{"compound": "NaSbZn", "space_group": "P4/nmm", "system": "r2SCAN-relaxed structure", "method": "r2SCAN with spin–orbit coupling", "remark": "its Fermi surface is small, so slight doping could change this greatly; it has a gap, or nearly one, in some functional, so may be no metal", "G/A (ballistic) across (001) [×10¹⁵ S/m²]": 0.0159, "G/A (ballistic) across (100) [×10¹⁵ S/m²]": 0.0581, "G/A (ballistic) across (110) [×10¹⁵ S/m²]": 0.0572, "G/A (ballistic) across (101) [×10¹⁵ S/m²]": 0.0508, "G/A (ballistic) across (111) [×10¹⁵ S/m²]": 0.0536}
{"compound": "SiOCH, modeled as methylated amorphous SiO2 with 2.8 Si-CH3 and 1.4 OH per nm²", "system": "H2 adsorbed on a full inhibitor layer of HCOOH (bound by HCOOH + OH* → CHO2* + H2O; 1.4 per nm²), 1.45 nm² supercell", "method": "r2SCAN+rVV10", "remark": "one patch of a glass that a learned potential made; the slab may have a lower form", "difference in cell dipole moment, after minus before adsorption (positive if its positive end points outward) [e Å]": 0.00, "zero-point energy (ZPE) contribution to the adsorption energy [eV]": 0.04, "entropy change upon adsorption within the harmonic approximation, T = 250 °C, p = 1 bar [J/(mol K)]": -60}
{"compound": "amorphous In-Ga-Zn oxide (In:Ga:Zn = 2:1:1)", "system": "O atom (bonded to 3 In and 1 Zn; 4.00 Å from the defect) at interstitial H (charge +1; as a hydroxyl; nearest metals In at 2.6 Å, In at 2.7 Å, In at 2.7 Å, Zn at 2.8 Å and Ga at 3.2 Å)", "method": "DFT-r2SCAN", "remark": "not checked against measurements; a learned potential made the glass; without the cell's charged background, about 0.2 eV higher per unit of positive charge; with the core hole its sign may differ", "initial-state contribution to the O 1s binding energy shift from the average over O atoms in the defect-free film [eV]": 0.01, "initial-state O 1s core-level binding energy shift relative to the same atom in the defect-free structure [eV]": 0.18}
{"compound": "BN", "space_group": "F-43m", "system": "Si on B's site, charge +1, no free-carrier scattering, 1e20 defects/cm³", "method": "PBEsol (partly with r2SCAN force constants) + T-matrix and Boltzmann transport", "remark": "the same calculation in r2SCAN missed its lab check on dopants that give free carriers; the defect's scattering is probably a little low", "average rate of phonon scattering by defects at 3 THz from bond-stiffness changes alone [ns⁻¹]": 0.018, "average rate of phonon scattering by defects at 4 THz from bond-stiffness changes alone [ns⁻¹]": 0.059, "average rate of phonon scattering by defects at 6 THz from bond-stiffness changes alone [ns⁻¹]": 0.34, "average rate of phonon scattering by defects at 8 THz from bond-stiffness changes alone [ns⁻¹]": 1.2, "average rate of phonon scattering by defects at 12 THz from bond-stiffness changes alone [ns⁻¹]": 9.3, "average rate of phonon scattering by defects at 16 THz from bond-stiffness changes alone [ns⁻¹]": 39}
{"compound": "HfO2 film on the GaAs(110) substrate", "system": "As atom (bonded to 3 Ga at 2.45 to 2.51 Å; 0.6 Å into the GaAs from the interface) in a stack", "method": "PBEsol ΔSCF on HSE06 geometries", "remark": "atoms' shifts narrowly missed their lab check; one small model of the interface", "As 3d core-level shift with respect to the mean binding energy in the GaAs interior [eV]": -0.21, "arsenic 3d binding energy shift excluding final-state effects, measured from the average line inside the GaAs [eV]": -0.21, "final-state term of ΔEB(As 3d) relative to the mean line in the GaAs interior [eV]": 0.00}
{"compound": "ZnO (space group P6_3mc) doped with 5.9×10²⁰ cm⁻³ of Ge replacing 1.39% of the Zn atoms", "system": "periodically doped with neutral impurities, r2SCAN cell parameters from before doping, excluding SOC", "method": "LAK on r2SCAN geometries", "remark": "the same calculation in HSE06 missed its lab check", "calculated band-gap change ΔEg for jellium electron doping of the pure host to the same carrier concentration [eV]": -0.009, "blue shift of the absorption edge of the undoped host at the same electron concentration in jellium [eV]": 1.314, "electron effective mass from the plasma frequency (undoped host in jellium, same n) [mₑ]": 0.469, "unscreened plasma frequency of the undoped host with the same number of electrons in a jellium background [eV]": 1.86}
{"compound": "InGaZnO4 (amorphous, quench rate = 270 K/ps)", "system": "O atom (bonded to 2 In and 1 Ga; 3.72 Å from the defect) at an O vacancy holding one H (charge +1; as H on metal; the missing O was bonded to 1 In, 1 Ga and 1 Zn; nearest metals Ga at 2.0 Å, In at 2.1 Å, Zn at 2.7 Å, In at 3.1 Å and Ga at 3.4 Å)", "method": "HSE06 on r2SCAN geometries", "remark": "such values missed their lab check; a learned potential made the glass", "¹⁷O quadrupole coupling constant (C_Q) [MHz]": 5.59}
{"compound": "Al-doped HfO2/SiO2 dielectric stack on the (001) surface of silicon", "system": "Si atom (bonded to 4 O at 1.60 to 1.68 Å; 1.4 Å into the amorphous SiO2 from the SiO2/HfO2 interface nearest the channel's lower face) in a stack", "method": "r2SCAN ΔSCF on HSE06 geometries", "remark": "atoms' shifts narrowly missed their lab check; one small model of the interface; the frozen core made Si's shifts 12% too large in test molecules; includes this model's interface dipole", "Si 2p core-level shift with respect to the mean binding energy in the silicon interior [eV]": 4.56}
{"compound": "amorphous HfO2 on amorphous InGaZn4O7", "system": "Hf atom (bonded to 7 O at 2.05 to 2.31 Å; 0.5 Å into the amorphous HfO2 from the interface) in a stack", "method": "r2SCAN ΔSCF on HSE06 geometries", "remark": "atoms' shifts narrowly missed their lab check; one small model of the interface; the frozen core made Hf's shifts 21% too large in test molecules", "hafnium 4f binding energy minus its average over the interior of the amorphous HfO2 layer [eV]": -0.26}
{"compound": "Si(100)-(2×1):H with one H per dimer atom", "system": "(1,3-cyclohexadiene)(p-cymene)ruthenium adsorbed, 1.18 nm² supercell", "method": "transition-state theory on HSE06-D3(BJ)//r2SCAN+rVV10", "remark": "not checked against measurements; crowded by its periodic images", "Arrhenius activation energy for molecular desorption (250 °C) [eV]": 0.82, "lg(k_des/s⁻¹), molecular desorption, T = 150 °C": 8.5, "lg(k_des/s⁻¹), molecular desorption, T = 250 °C": 10.4, "lg(k_des/s⁻¹), molecular desorption, T = 350 °C": 11.6, "lg(k_des/s⁻¹), molecular desorption, T = 450 °C": 12.5}
{"compound": "CaMgSi2O6 with an amorphous structure", "system": "reaction Ca-O + H2O → Ca-OH + H-O of one molecule with one Ca-O bond, at one 2.27 Å bond picked as typical, with the attacked Ca bonded to 6 O, and the leaving O to 1 Si and 2 Ca at angles of 117° and 135° to the bond, in the product", "method": "r2SCAN+rVV10", "remark": "a learned potential made the glass; other bonds change too; the attacked bond doesn't fully break", "distance between the attacked Ca and the leaving O [Å]": 2.43, "distance from the molecule-derived O to the attacked Ca site [Å]": 2.36, "interatomic distance between the reacting molecule's O and the migrating H [Å]": 3.39, "leaving O–transferred H separation [Å]": 1.03}
{"compound": "gas-phase reaction Al(iPr-amd)Cl2 → Al(CH3)Cl2 + CH3CH(CH3)NC(CH3)NCHCH3", "system": "iPr-amd: N,N'-diisopropylacetamidinate", "method": "RPBE//PBE0-D3(BJ)", "remark": "not checked against measurements", "reaction enthalpy ΔrH at T = 298 K [kJ/mol]": 205.5}
{"compound": "amorphous 3:1:1 indium-gallium-zinc oxide", "system": "O atom (bonded to 1 In and 2 Ga; 2.50 Å from the defect) at an O vacancy holding two H (charge 0; as two H on metals; the missing O was bonded to 3 In and 1 Ga; nearest metals Ga at 1.8 Å, In at 2.3 Å, In at 2.7 Å, In at 2.7 Å and In at 3.4 Å)", "method": "HSE06 on r2SCAN geometries", "remark": "such values missed their lab check; a learned potential made the glass", "¹⁷O quadrupole coupling constant (C_Q) [MHz]": 5.58}
{"compound": "(Lu, Nb)-codoped t-HfO2 (P42/nmc) with dopants on 6.25% and 6.25% of cation sites, respectively", "system": "cell and ions relaxed to zero stress, single Hf28Lu2Nb2O64 SQS cell", "method": "r2SCAN+rVV10", "remark": "not checked against measurements", "calculated electronic band gap (counting any defect levels) [eV]": 3.68}
{"compound": "In3Pd5", "space_group": "Pbam", "system": "r2SCAN-relaxed structure, c < a < b", "method": "LAK + Boltzmann transport with a constant mean free path", "remark": "not checked against measurements", "relative resistivity change in a transverse magnetic field (orbital effect, averaged over three axes, B times mean free path of 100 T nm) [%]": 5.1, "relative resistivity change in a transverse magnetic field (orbital effect, averaged over three axes, B times mean free path of 1000 T nm) [%]": 85, "three-axis-averaged longitudinal orbital magnetoresistance at Bλ = 100 T·nm [%]": 3.8, "three-axis-averaged longitudinal orbital magnetoresistance at Bλ = 1000 T·nm [%]": 42}
{"compound": "gas-phase ligand-exchange reaction Rh(CH2CHCH2)3 + SiH(CH3)3 → RhH(CH2CHCH2)2 + Si(CH2CHCH2)(CH3)3", "method": "transition-state theory with Eckart tunneling on PBE0-D3(BJ)//ωB97X-D3(BJ)", "remark": "not checked against measurements", "log10 rate constant (cm3 molecule-1 s-1, 100 °C, high-P limit)": -33.0, "log10 rate constant (cm3 molecule-1 s-1, 200 °C, high-P limit)": -29.3, "log10 rate constant (cm3 molecule-1 s-1, 300 °C, high-P limit)": -26.9, "log10 rate constant (cm3 molecule-1 s-1, 400 °C, high-P limit)": -25.2}
{"compound": "amorphous ternary oxide containing indium and gallium in a mole ratio of 1 to 2", "system": "Ga atom (bonded to 5 O; 3.84 Å from the defect) at an O vacancy (charge 0; the missing O was bonded to 1 In and 2 Ga; nearest metals Ga at 1.6 Å, Ga at 1.7 Å, In at 2.2 Å, In at 3.3 Å and Ga at 3.5 Å)", "method": "DFT-r2SCAN", "remark": "such values missed their lab check; a learned potential made the glass", "NQCC C_Q for Ga-71 [MHz]": 18.4, "electric field gradient asymmetry parameter": 0.48}
{"compound": "Mo", "space_group": "Im-3m", "system": "freestanding 2.28 nm thick membrane with (111) surface orientation, made, thickness of 25 atomic planes", "method": "RPBE on rescaled r2SCAN geometries", "density of states at the Fermi level [states/(eV atom)]": 0.695}
{"compound": "gas-phase ion-pair formation e⁻ + V(OMe)2 → V(OMe)⁺ + OCH3⁻ + e⁻", "method": "r2SCAN-D4//ωB97X-D3(BJ)", "remark": "not checked against measurements", "thermochemical threshold Eth(0 K) [eV]": 9.74}
{"compound": "pristine Mo(110) compared to a-HfO2 with a surface OH density of 6.7 per nm²", "system": "initial uptake of MoCl5 after the inhibitor butanal (100 Pa; a layer with a one-molecule gap in each cell wherever it stays), P_prec = 10 Pa", "method": "transition-state theory on r2SCAN+rVV10 (no better than guessing on published processes)", "remark": "this method missed its lab check on sticking probabilities; first steps on ideal surfaces, not a film's selectivity; one patch of a glass that a learned potential made; the limits are for a further step that takes 1 s or no time; this approach missed its lab check on selectivity; uptake on HfO2 is rough; uptake on Mo(110) is rough", "lower bound on log10 of the ratio of uptake rates, Mo(110) to HfO2, at 550 °C": -1.4, "upper bound of log_10(r_Mo(110)/r_HfO2), r = uptake rate, at 550 °C": 0.0}
{"compound": "gas-phase reaction Al(hfac)(CH3)2 → Al(hfac)(CH3) + CH3", "system": "hfac: hexafluoroacetylacetonate", "method": "r2SCAN+rVV10//PBE0-D3(BJ)", "remark": "not checked against measurements", "reaction enthalpy ΔrH at T = 298 K [kJ/mol]": 235.7}
{"compound": "Si-terminated bare CoSi2(111) surface (outermost trilayer Si-Co-Si)", "system": "C atom (bonded to 3 H and Al, and to Co of the surface) of intact adsorbed AlMe3, coverage 0.91 × 10¹⁴ cm⁻²", "method": "PBEsol ΔSCF on r2SCAN+rVV10 geometries", "remark": "not checked against measurements; at best metastable, as a reacted form is lower", "C 1s XPS chemical shift vs. gas-phase Al(CH3)3 (its C bonded to 3 H and Al), corrected by adding the work function of the surface without the adsorbate [eV]": -0.45}
{"compound": "gaseous Ga(C5Me5)Me", "system": "name: methyl(pentamethylcyclopentadienyl)gallium", "method": "binary-encounter-Bethe (BEB) theory on Hartree-Fock orbitals with an ωB97M-V threshold", "remark": "not checked against measurements", "rate coefficient for ionization by electron impact (Maxwell–Boltzmann distribution, k_BT_e = 2 eV) [m³/s]": 2.1e-15, "rate coefficient for ionization by electron impact (Maxwell–Boltzmann distribution, k_BT_e = 3 eV) [m³/s]": 1e-14, "rate coefficient for ionization by electron impact (Maxwell–Boltzmann distribution, k_BT_e = 5 eV) [m³/s]": 4.9e-14, "rate coefficient for ionization by electron impact (Maxwell–Boltzmann distribution, k_BT_e = 10 eV) [m³/s]": 2.2e-13}
{"compound": "reaction cyclo[CCCHCHCH]* → CCHCHCHC* on Si-terminated ZrSi2(021) (axes c < a < b)", "method": "r2SCAN+rVV10//rev-vdW-DF2", "remark": "the same calculation in rev-vdW-DF2 missed its lab check; the saddle has no imaginary mode on a rigid slab", "transition-state energy relative to the adsorbed reactant [eV]": 1.23}
{"compound": "silver adatom on tungsten (110)", "method": "DFT-PBEsol", "remark": "the same calculation in r2SCAN+rVV10 missed its lab check on barriers", "hopping barrier along the easiest diffusion direction [eV]": 0.220}
{"compound": "gas-phase dissociation BCl(NEt2) → B(NEt2) + Cl", "method": "B2GP-PLYP-D3(BJ)//ωB97X-D3(BJ)", "remark": "not checked against measurements", "BDE(0 K) [eV]": 3.79}
{"compound": "BuPO3H2 adsorbed on bare TiN(100)", "system": "coverage 0.56 per nm², reacted: split into C4H10PO3 (on Ti) and H (on Ti), 1 O-H bond opened", "method": "rev-vdW-DF2", "remark": "the same calculation in r2SCAN+rVV10 missed its lab check; other products may be lower", "reactive adsorption energy E_ads vs. gas-phase adsorbate (more negative = stronger binding) [eV]": -2.90}
{"compound": "gas-phase reaction TaF4(OEt) → TaHF4 + MeCHO", "method": "PBE0-D3(BJ)", "remark": "not checked against measurements", "reaction enthalpy ΔHr at T = 298 K [kJ/mol]": 231.1, "entropy of reaction, ΔS_rxn (T = 298 K, P = 1 bar) [J/(mol K)]": 160}
{"compound": "5-layer stack of WS2 in AbA BcB CaC BcB CbC stacking", "system": "sites labeled bottom to top, uppercase for anions and lowercase for cations", "method": "r2SCAN+rVV10", "remark": "not checked against measurements", "VB edge position at Γ relative to E_vac on the upper side [eV]": -5.300, "layer 1 contribution to the VBM (layers counted from the bottom) [%]": 4, "layer 2 contribution to the VBM (layers counted from the bottom) [%]": 24, "layer 3 contribution to the VBM (layers counted from the bottom) [%]": 43, "layer 4 contribution to the VBM (layers counted from the bottom) [%]": 24, "layer 5 contribution to the VBM (layers counted from the bottom) [%]": 4}
{"compound": "BOC(CH3)(CHC(CH3)(O))* → acac* + B* on the Ni(111) surface", "system": "acac: acetylacetonate", "method": "rev-vdW-DF2", "remark": "not checked against measurements", "ΔE_rxn (species adsorbed separately) [eV]": 1.09}
{"compound": "amorphous 2:2:1 indium-gallium-zinc oxide", "system": "O atom (bonded to 2 In and 1 Ga at 1.89 to 2.12 Å), quenched sample no. 5, free of defects", "method": "r2SCAN with semicore states", "remark": "such values missed their lab check; a learned potential made the glass", "¹⁷O quadrupole coupling constant (C_Q) [MHz]": 4.80}
{"compound": "I-elimination step SiI3N(C(CH3)(NCH3))(CH3)(ad) → SiI2N(C(CH3)(NCH3))(CH3)(ad) + I(ad) on the Ru/Si termination of CsCl-structure RuSi(110)", "method": "r2SCAN+rVV10//rev-vdW-DF2", "remark": "the same calculation in rev-vdW-DF2 missed its lab check; a lower, chelated state may have been missed", "transition-state energy relative to the adsorbed reactant [eV]": 0.24}